First-principles data

| crystal | space group | theory | remark | result | experiment |
|---|---|---|---|---|---|
| Ag2SiS3 | Cc | DFT-HSE06 | - | electronic permittivity 5.73; refractive index 2.39; birefringence 0.087; reflectance below the gap 0.169; electronic polarisability 18.6 Å³ per formula unit | - |
| MgAlO(PO4) | P21/c | DFT-r2SCAN | - | electronic permittivity 2.40; ionic permittivity 2.79; refractive index 1.55; birefringence 0.024; reflectance below the gap 0.046; electronic polarisability 7.52 Å³ per formula unit | - |
| Ba5Ta2O9(O2) | C2/c | DFT-r2SCAN | has imaginary modes | electronic permittivity 3.90; refractive index 1.98; birefringence 0.039; reflectance below the gap 0.107; electronic polarisability 34.3 Å³ per formula unit; highest polar longitudinal frequency 810 cm-1 | - |
| perovskite CrPuO3 | - | DFT-HSE06 | - | electronic permittivity 5.39; refractive index 2.32; birefringence 0.052; reflectance below the gap 0.158; electronic polarisability 8.13 Å³ per formula unit | - |
| HgCdSeS | R3m | DFT-HSE06 | - | electronic permittivity 7.38; refractive index 2.72; birefringence 0.115; reflectance below the gap 0.213; electronic polarisability 17.5 Å³ per formula unit | - |
| MnTi2GeO6 | R3 | r2SCAN+U and HSE06 | - | electronic permittivity 5.88; ionic permittivity 27.0; refractive index 2.42; birefringence 0.186; reflectance below the gap 0.173; electronic polarisability 17.3 Å³ per formula unit | - |
| CaTi(PO4)2 | C2/m | DFT-HSE06 | - | electronic permittivity 3.20; refractive index 1.79; birefringence 0.088; reflectance below the gap 0.080; electronic polarisability 14.8 Å³ per formula unit | - |
| PdSi3P2 | P1 | DFT-r2SCAN | - | electronic permittivity 20.6; ionic permittivity 2.08; refractive index 4.54; birefringence 0.384; reflectance below the gap 0.408; electronic polarisability 21.4 Å³ per formula unit | - |
| Bi2SeS2 | Immm | DFT-HSE06 | - | electronic permittivity 14.0; refractive index 3.74; birefringence 0.530; reflectance below the gap 0.334; electronic polarisability 28.6 Å³ per formula unit | - |
| Ca2AuAs | Fm-3m | DFT-r2SCAN | - | electronic permittivity 27.4; ionic permittivity 22.2; refractive index 5.23; birefringence 0.000; reflectance below the gap 0.461; electronic polarisability 20.2 Å³ per formula unit | - |
| Sr2Ga2SiO7 | P21 | DFT-r2SCAN | - | electronic permittivity 2.98; ionic permittivity 5.55; refractive index 1.73; birefringence 0.010; reflectance below the gap 0.071; electronic polarisability 16.1 Å³ per formula unit | - |
| CuV3O8 | P-1 | DFT-HSE06 | - | electronic permittivity 4.76; refractive index 2.18; birefringence 0.273; reflectance below the gap 0.138; electronic polarisability 20.0 Å³ per formula unit | - |
| SrAg2SnS4 | I222 | DFT-r2SCAN | - | electronic permittivity 6.24; ionic permittivity 8.06; refractive index 2.50; birefringence 0.284; reflectance below the gap 0.183; electronic polarisability 29.2 Å³ per formula unit | - |
| BaSr2O3 | P-3m1 | DFT-HSE06 | - | electronic permittivity 3.50; refractive index 1.87; birefringence 0.001; reflectance below the gap 0.092; electronic polarisability 12.0 Å³ per formula unit | - |
| CaYAgS3 | C2/m | DFT-r2SCAN | has imaginary modes | electronic permittivity 6.25; refractive index 2.50; birefringence 0.028; reflectance below the gap 0.184; electronic polarisability 20.1 Å³ per formula unit; highest polar longitudinal frequency 335 cm-1 | - |
| KCdB3O6 | C2/c | DFT-r2SCAN | - | electronic permittivity 2.57; refractive index 1.60; birefringence 0.111; reflectance below the gap 0.054; electronic polarisability 11.7 Å³ per formula unit; highest polar longitudinal frequency 1540 cm-1 | - |
| potassium calcium carbonate fluoride (KCa(CO3)F) | P-6m2 | DFT-r2SCAN | - | electronic permittivity 2.33; ionic permittivity 5.08; refractive index 1.53; birefringence 0.116; reflectance below the gap 0.043; electronic polarisability 7.30 Å³ per formula unit | - |
| niobium oxide dibromide (NbOBr2) | C2 | r2SCAN and r2SCAN+rVV10 | - | electronic permittivity 5.43; ionic permittivity 7.70; refractive index 2.33; birefringence 0.562; reflectance below the gap 0.159; electronic polarisability 13.0 Å³ per formula unit | - |
| lithium peroxide (Li2O2) | P-62m | DFT-HSE06 | - | electronic permittivity 2.69; refractive index 1.64; birefringence 0.302; reflectance below the gap 0.059; electronic polarisability 2.76 Å³ per formula unit | - |
| Sr2MnSbO6 | I4/m | DFT-HSE06 | - | electronic permittivity 4.28; refractive index 2.07; birefringence 0.075; reflectance below the gap 0.121; electronic polarisability 15.6 Å³ per formula unit | - |
| TiVO3 | R3c | DFT-HSE06 | - | electronic permittivity 9.47; refractive index 3.08; birefringence 0.063; reflectance below the gap 0.259; electronic polarisability 9.17 Å³ per formula unit | - |
| pyrargyrite (silver thioantimonite) | - | r2SCAN and r2SCAN+rVV10 | - | electronic permittivity 8.53; refractive index 2.92; birefringence 0.162; reflectance below the gap 0.240; electronic polarisability 26.2 Å³ per formula unit; highest polar longitudinal frequency 328 cm-1 | refractive index 3.1 (pyrargyrite, at 589 nm), size of the birefringence 0.2 (pyrargyrite, at 589 nm, uniaxial negative) |
| MgTi2VO6 | R3 | DFT-HSE06 | - | electronic permittivity 6.79; refractive index 2.61; birefringence 0.174; reflectance below the gap 0.198; electronic polarisability 16.2 Å³ per formula unit | - |
| CaCoP2O7 | P-1 | DFT-HSE06 | - | electronic permittivity 2.85; refractive index 1.69; birefringence 0.017; reflectance below the gap 0.066; electronic polarisability 11.5 Å³ per formula unit | - |